## Co4GeSi (space group Pmn21)
DFT-PBEsol results
remark: doubtful
ΔEf: -0.3 eV atom⁻¹